| formula | space group | functional | result |
|---|---|---|---|
| Ba-Rh-Al compound BaRhAl₄ | #51 | r2SCAN | resistivity times mean free path along worst axis 29.2 ×10⁻¹⁶ Ω m² |
| cesium lithium iridium oxide CsLi₆IrO₆ | #166 | HSE06 | calculated least direct gap 1.66 eV |
| silver gold fluoride Ag₂AuF | #160 | r2SCAN | states at the Fermi level per eV per atom of its element (Ag 4d) 0.033; states at the Fermi level per eV per atom of its element (Au 5d) 0.081; states at the Fermi level per eV per atom of its element (F 2p) 0.046 |
| KVP₂S₇ | #5 | r2SCAN | mean Bader basin volume (K) 23.5 Å³; mean Bader basin volume (V) 10.0 Å³; mean Bader basin volume (P) 10.3 Å³; mean Bader basin volume (S) 30.0 Å³ |
| Y-Ni-Ga compound Y₂NiGa₂ | #12 | r2SCAN | shear modulus 39.4 GPa; Young's modulus 102 GPa; Poisson ratio 0.30; density 6.12 g/cm³; hydrostatic bulk modulus 83.5 GPa; universal anisotropy index 0.53 |
| YMg3Pt | P21/m | r2SCAN | electrons per atom (filled shells, Y 4d) 2.4; band centre from the Fermi level (filled shells, Y 4d) -2.22 eV; electrons per atom (filled shells, Pt 5d) 9.2; band centre from the Fermi level (filled shells, Pt 5d) -3.57 eV |
| C22H15Cl2O6P | P1 | r2SCAN+rVV10 | bulk over shear modulus 2.33; longitudinal sound speed 3.49 km/s; transverse sound speed 1.83 km/s; mean sound speed 2.04 km/s; Debye temperature 273 K; minimum lattice thermal conductivity 0.80 W/(m K) |
| rubidium niobium chloride Rb₂NbCl₆ | #139 | HSE06 | sizes of the largest moments within atomic spheres (Nb) 0.63 μB |
| KBaMnCl5 | C2/c | r2SCAN+U+rVV10 | volume 33.6 Å³/atom |
| YSc2S3 | P-3m1 | r2SCAN | nearest neighbours (Sc–S) 2.62 Å; nearest neighbours (Y–S) 2.74 Å |
| rubidium lithium osmium oxide RbLi₆OsO₆ | #166 | r2SCAN | formation energy -1.85 eV/atom |
| yttrium copper germanide YCu₆Ge₂ | #123 | r2SCAN | colour CIELAB (L*) 80; colour CIELAB (a*) 3; colour CIELAB (b*) 6; colour CIELAB (C*) 7 |
| Cr-Ru-Ir compound Cr₄RuIr | #216 | r2SCAN | unscreened plasma energy of free electrons 4.63 eV; lowest plasmon 10.40 eV; plasmonic quality −ε1/ε2 at 633 nm 0.06; sunlight absorbed by an opaque piece 32 %; daylight through a 10 nm film 9 %; mean interband ε2 from 800 to 2500 nm 69 |
| Zn₃OF₄ | #9 | r2SCAN | mean electron effective mass 0.39 m_e |
| PbSb2Te4 | R-3m | HSE06 | calculated least direct gap 0.61 eV; calculated band gap with spin-orbit coupling 0.09 eV; calculated least direct gap with spin-orbit coupling 0.09 eV |
| Mn-Pd-Au compound Mn₂Pd₃Au₄ | #12 | r2SCAN | states at the Fermi level per eV per atom of its element (Mn 3d) 0.17; states at the Fermi level per eV per atom of its element (Pd 4d) 0.21; states at the Fermi level per eV per atom of its element (Au 5d) 0.072 |
| gold fluoride Au₂F₅ | #2 | HSE06 | sizes of the largest moments within atomic spheres (Au) 0.55 μB |
| calcium titanium tin oxide Ca₂Ti₂SnO₈ | #12 | r2SCAN shifted to the HSE06 gap | onset of direct absorption at 1 per μm 4.83 eV; calculated onset above band gap 0.15 eV; onset of direct absorption at 10 per μm 4.95 eV; direct absorption at 589 nm 0.00 per μm; efficiency of an ideal solar cell 0.5 μm thick by direct absorption 0.0 % |
| Ca-Rh-Sn compound CaRhSn | #62 | r2SCAN | width of hyperbolic range 0.00 eV; mean interband ε2 from 800 to 2500 nm 32 |
| Pd5In | P-62m | r2SCAN | mean interband ε2 from 800 to 2500 nm 44 |
| strontium lanthanum arsenide Sr₃LaAs₃ | #198 | r2SCAN+rVV10 | mean Bader basin volume (Sr) 20.1 Å³; mean Bader basin volume (La) 24.6 Å³; mean Bader basin volume (As) 40.3 Å³ |
| Cs2Hg3Sn2S8 | P-1 | r2SCAN+rVV10 | elastic constant (C11) 43.5 GPa; elastic constant (C12) 15.1 GPa; elastic constant (C13) 14.3 GPa; elastic constant (C22) 31.4 GPa; elastic constant (C23) 12.4 GPa; elastic constant (C33) 33.7 GPa |
| Zr-Nb-Bi compound Zr₆NbBi₂ | #189 | r2SCAN | bulk modulus 101 GPa |
| W-Mo-Rh compound WMoRh | #107 | r2SCAN | nearest neighbours (Mo–Mo) 2.71 Å; nearest neighbours (Rh–Rh) 2.71 Å; nearest neighbours (W–W) 2.71 Å |
| ordered VW₀.₅Mo₁.₅ | #65 | r2SCAN | nearest neighbours (V–Mo) 2.66 Å; nearest neighbours (W–Mo) 2.68 Å |
| Ta5Ga2As | Fmmm | r2SCAN | colour CIELAB (L*) 77; colour CIELAB (a*) 0.00; colour CIELAB (b*) 2; colour CIELAB (C*) 2 |
| rubidium platinum hydride Rb₂PtH₆ | #225 | r2SCAN | cohesive energy with spin-orbit coupling 2.77 eV/atom |
| Hf-Mo-Al compound Hf₂MoAl₃ | #166 | r2SCAN | interband ε2 (3 eV) 17; interband ε2 (5 eV) 7.1 |
| C₂₄H₁₈BrCo₂KO₈ | #2 | r2SCAN+rVV10 shifted to the HSE06 gap | refractive index at 589 nm (at 35° from c) 1.80; refractive index at 589 nm (at 35° from a) 1.83; refractive index at 589 nm (at 41° from b) 1.99 |
| Tl₂Te₃ (dithallium tritelluride) | #15 | r2SCAN+rVV10 | mean electron effective mass 0.22 m_e |
| PdSe2 | C2/c | r2SCAN | field gradient Vzz (Se) 32.9 ×10²¹ V/m²; field gradient's asymmetry (Se) 0.44 |
| Hf-Zn-Al compound Hf₄Zn₂Al₅ | #10 | r2SCAN | calculated band gap 0.00 eV |